Formula; Space group; Theory; Remark; net spin moment [μB per atom]
TlBi₂O₄I; P4/mmm, tetragonal; vdW-DF-cx; -; 0.00
LaI3; P-62m; DFT-r2SCAN; -; 0.00
MnS₂O₇; C2, monoclinic; r2SCAN+rVV10; -; 0.00
ScCoIr₂B₂; Cmmm, orthorhombic; DFT-r2SCAN; -; 0.00
BeAuF₄; I4/mcm, tetragonal; r2SCAN+rVV10; -; 0.00
TmLu₃C₂O₂; R3̄m, rhombohedral; DFT-r2SCAN; 4f moments left out; 0.00
LiBC₃; Cmmm, orthorhombic; DFT-r2SCAN; -; 0.00
Li2CrO3; P6122; r2SCAN+U; -; 0.00